DFT results

Formula & Space group & Case & Method & Remark & Result & experiment \\
\hline
F6 Nb1 Zn1 & P312, #149 & at 20 GPa & GGA-PBEsol & - & lowest optical phonon frequency at Γ (imaginary shown as negative) 102.3 cm^-1 & - \\
FrK4Br5 & Immm & - & GGA-PBEsol & - & lowest optical phonon frequency at Γ (imaginary shown as negative) 23.41 cm^-1 & - \\
ordered Cd0.2Hg0.6Zn0.2S & R3m, #160 & - & GGA-PBEsol & - & lowest optical phonon frequency at Γ (imaginary shown as negative) 20.52 cm^-1 & - \\
Cu1 Rh5 & P4/mmm, #123 & at 16 GPa & HSE & - & lowest optical phonon frequency at Γ (imaginary shown as negative) 101.5 cm^-1 & - \\
S6 Sn1 Ti1 Zr1 & P3m1, #156 & - & PET-OMAD-S+D3(BJ) (machine-learned potential) & - & lowest optical phonon frequency at Γ (imaginary shown as negative) 34.48 cm^-1 & - \\
Cd2 Hg3 Mg1 Te6 & P3m1, #156 & - & PET-MAD-S 1.6+D3(BJ) (machine-learned potential) & - & lowest optical phonon frequency at Γ (imaginary shown as negative) 12.69 cm^-1; direction-averaged lattice contribution to the thermal conductivity at 300 K 1.272 W/(m·K); κ_L (⊥ c, 300 K) 1.331 W/(m·K); c-axis component of the lattice thermal conductivity tensor at 300 K 1.155 W/(m·K); Tr(κ_L)/3 at 300 K with zero isotopic mass variance 1.280 W/(m·K) & - \\
Hf1 S6 Se4 Sn4 & P3m1, #156 & biaxial ε_∥ = -0.75%, (0001) plane & rVV10 & - & lowest optical phonon frequency at Γ (imaginary shown as negative) 13.33 cm^-1 & - \\
cesium hafnium bromide & R-3m, #166 & - & r²SCAN & - & lowest optical phonon frequency at Γ (imaginary shown as negative) 31.45 cm^-1; orientationally averaged electronic relative permittivity ε_r,∞ 3.139; long-wavelength refractive index n_∞ averaged over polarisation directions 1.772; refractive index difference n_e − n_o 0.000 & - \\
Ba2Cu3S5 & Cmmm & +2% biaxial strain in the (001) plane & r²SCAN & - & lowest optical phonon frequency at Γ (imaginary shown as negative) 19.65 cm^-1 & - \\
Al4 Ir6 Ta1 V1 & I4/mmm, #139 & uniaxial strain ε = +1.2% along [001] & GGA-PBEsol & - & lowest optical phonon frequency at Γ (imaginary shown as negative) 87.58 cm^-1 & - \\
B19 TiPt & - & biaxial ε_∥ = -2%, (001) plane & GGA-PBEsol & - & lowest optical phonon frequency at Γ (imaginary shown as negative) 69.28 cm^-1 & - \\
silver aluminium sulfide & P3m1, #156 & biaxial ε_∥ = -3%, (0001) plane & GGA-PBEsol & - & lowest optical phonon frequency at Γ (imaginary shown as negative) 43.15 cm^-1; orientationally averaged electronic relative permittivity ε_r,∞ 8.286; long-wavelength refractive index n_∞ averaged over polarisation directions 2.879; refractive index difference n_e − n_o 0.244 & unstrained AgAlS2 (chalcopyrite, I-42d): refractive index 2.3 \\
PtCoO2 & R-3m & +2.4% biaxial strain in the (0001) plane & HSE & - & lowest optical phonon frequency at Γ (imaginary shown as negative) 167.9 cm^-1 & - \\
ZnBr3 & C2 & on the lattice of CdBr3 & HSE & doubtful: it relaxed to a cell whose proportions differ from the given one's by over 8% & lowest optical phonon frequency at Γ (imaginary shown as negative) 20.79 cm^-1 & - \\
Co1 Mn2 Zn1 & P4mm, #99 & (100) biaxial strain, ε_∥ = +1.5%, ε_⊥ = 0 & GGA-PBEsol & - & lowest optical phonon frequency at Γ (imaginary shown as negative) 155.8 cm^-1 & - \\
Hf2 Te6 Ti1 & P-3m1, #164 & (0001) biaxial strain, ε_∥ = +2%, ε_⊥ = 0 & r2SCAN+D3(BJ) & - & lowest optical phonon frequency at Γ (imaginary shown as negative) 16.74 cm^-1 & - \\
Ag3 Zr1 & P6_3/mmc, #194 & - & GGA-PBEsol & - & lowest optical phonon frequency at Γ (imaginary shown as negative) 32.50 cm^-1 & - \\
lithium aluminum disulfide & P6_3/mmc, #194 & - & GGA-PBEsol & - & lowest optical phonon frequency at Γ (imaginary shown as negative) -161.2 cm^-1; orientationally averaged electronic relative permittivity ε_r,∞ 5.134; long-wavelength refractive index n_∞ averaged over polarisation directions 2.266; refractive index difference n_e − n_o -0.315 & - \\
Cd1 Cl6 K1 Sb1 & P312, #149 & - & r²SCAN & - & lowest optical phonon frequency at Γ (imaginary shown as negative) 26.55 cm^-1; orientationally averaged electronic relative permittivity ε_r,∞ 3.090; long-wavelength refractive index n_∞ averaged over polarisation directions 1.758; refractive index difference n_e − n_o -0.161 & - \\
ordered In0.6Al0.4P0.2Sb0.8 & R3m, #160 & biaxial ε_∥ = +1%, (0001) plane & GAM & - & lowest optical phonon frequency at Γ (imaginary shown as negative) 30.29 cm^-1 & - \\
rock salt scandium monosulfide & Fm-3m, #225 & uniaxial strain ε = -1.5% along [001] & r²SCAN & - & lowest optical phonon frequency at Γ (imaginary shown as negative) 311.4 cm^-1 & - \\
B1 F1 Se1 & R3m, #160 & - & r2SCAN+D3(BJ) & - & lowest optical phonon frequency at Γ (imaginary shown as negative) 211.7 cm^-1 & - \\
Heusler MnCo2Sb & - & - & GGA-PBEsol & - & lowest optical phonon frequency at Γ (imaginary shown as negative) 198.5 cm^-1 & - \\
Au1 Ni4 Sc1 & F-43m, #216 & uniaxial strain ε = +1.2% along [111] & GGA-PBEsol & - & lowest optical phonon frequency at Γ (imaginary shown as negative) 114.0 cm^-1 & - \\
tantalum monoxide & P4/nmm, #129 & - & GGA-PBEsol & - & lowest optical phonon frequency at Γ (imaginary shown as negative) -181.4 cm^-1 & - \\
C2 N3 Nb4 V1 & P-6m2, #187 & - & MACE-MPA-0 (machine-learned potential) & - & lowest optical phonon frequency at Γ (imaginary shown as negative) 87.99 cm^-1 & - \\
Ge1 Mg4 S5 & I4, #79 & - & GGA-PBEsol & - & lowest optical phonon frequency at Γ (imaginary shown as negative) 70.48 cm^-1; orientationally averaged electronic relative permittivity ε_r,∞ 9.049; long-wavelength refractive index n_∞ averaged over polarisation directions 3.008 & - \\
ordered MgSn0.5Si0.5N2 & I-42m, #121 & - & r2SCAN+D3(BJ) & - & lowest optical phonon frequency at Γ (imaginary shown as negative) 211.4 cm^-1; orientationally averaged electronic relative permittivity ε_r,∞ 4.908; long-wavelength refractive index n_∞ averaged over polarisation directions 2.215; refractive index difference n_e − n_o -0.172 & - \\
F2 O6 P2 Ti1 & P-3m1, #164 & biaxial ε_∥ = +1.5%, (0001) plane & HSE06+D3 & - & lowest optical phonon frequency at Γ (imaginary shown as negative) 56.65 cm^-1 & - \\
MoS2 & R-3m & - & rVV10 & - & lowest optical phonon frequency at Γ (imaginary shown as negative) 189.3 cm^-1 & - \\
ZrNbSb & I4/mmm & +2% biaxial strain in the (100) plane & PET-MAD-S 1.6 (machine-learned potential) & - & lowest optical phonon frequency at Γ (imaginary shown as negative) 75.55 cm^-1 & - \\
Ca1 Mg5 Se6 & C2/m, #12 & (100) biaxial strain, ε_∥ = +1%, ε_⊥ = 0 & r²SCAN & - & lowest optical phonon frequency at Γ (imaginary shown as negative) 88.29 cm^-1; orientationally averaged electronic relative permittivity ε_r,∞ 5.687; long-wavelength refractive index n_∞ averaged over polarisation directions 2.385 & - \\